A Li interstitial defect paired with a substitutional Ti impurity at the Hf site in m-hafnium oxide (net spin 1 μB at charge 0 and 2 μB at charge -1) was studied in r²SCAN + one-dimensional multiphonon theory with HSE06 coupling (remark: from an extrapolated curve; near or past the s-wave limit, so it only shows fast capture; such values missed their lab check badly, and real capture can be far faster), where its direct non-radiative multiphonon capture cross-section for electrons at 300 K, defect initially in charge state 0 equals 2.8e-14 cm².
Interstitial N paired with a substitutional As impurity at the N site in wurtzite gallium nitride (P6₃mc, #186) (net spin 0 μB at charge +3 and 1 μB at charge +2) was studied in HISS + one-dimensional multiphonon theory with HSE06 coupling (remark: it has rearranged away from the named sites; one charge is never the lowest (negative U); one vibration describes it poorly; from an extrapolated curve; near or past the s-wave limit, so it only shows fast capture; such values missed their lab check badly, and real capture can be far faster), where its direct non-radiative multiphonon capture cross-section for electrons at 300 K, defect initially in charge state +3 equals 9.6e-13 cm².
Within r²SCAN + one-dimensional multiphonon theory with HSE06 coupling, N on O's site next to Zn on Ga's site in InGaZnO4 (P2/m) (with its cations ordered, on the O site with 2 Ga + 2 Zn neighbours at a mean 1.99 Å, net spin 2 μB at charge +2 and 1 μB at charge +1, in a metastable form at charge +1) (remark: one charge is never the lowest (negative U); from an extrapolated curve; other routes probably dominate; such values missed their lab check badly, and real capture can be far faster) is found to have a direct non-radiative multiphonon capture cross-section for electrons at 300 K, defect initially in charge state +2 of 6e-17 cm².
Interstitial Zr in monoclinic zirconia (P2₁/c, #14) (net spin 1 μB at charge +1 and 0 μB at charge 0) was studied in r²SCAN + one-dimensional multiphonon theory with HSE06 coupling (remark: near or past the s-wave limit, so it only shows fast capture; such values missed their lab check badly, and real capture can be far faster), where its direct non-radiative multiphonon capture cross-section for electrons at 300 K, defect initially in charge state +1 equals 3.6e-13 cm².
Within DD-r²SCAN + one-dimensional multiphonon theory with HSE06 coupling, a substitutional Mg impurity at the Si site paired with a substitutional B impurity at the C site in 4H-silicon carbide (P6₃mc, #186) (on the quasi-cubic site of C and the quasi-cubic site of Si, net spin 1 μB at charge -2 and 0 μB at charge -3) (remark: the pair isn't bound at some charges; such values missed their lab check badly, and real capture can be far faster) is found to have a direct non-radiative multiphonon capture cross-section for electrons at 300 K, defect initially in charge state -2 of 1.2e-19 cm².